Calculated properties

pair of neutral Sr and Tl atoms in vacuum, lowest electronic state found, positive if the Tl end is positive by scalar-relativistic r2SCAN → dipole at 1.4 Å internuclear separation -8.21 D, dipole at 1.5 Å internuclear separation -1.84 D, dipole at 1.6 Å internuclear separation -2.07 D, dipole at 1.8 Å internuclear separation -2.24 D, dipole at 2 Å internuclear separation -2.34 D, dipole at 2.2 Å internuclear separation -2.75 D
NH2 adsorbed on amorphous HfO2 with 6.7 F per nm², coverage 0.84 per nm², intact by r2SCAN+rVV10 (remark: one small patch, and a learned potential made the glass; the surface is metastable, as it has a lower form; a bond of the surface opens) → net charge of the adsorbed species by Bader partitioning 0.09 e, adsorbate-induced shift of the vacuum level -0.65 eV, absolute Hirshfeld spin moment of the adsorbate 0.94 Bohr magnetons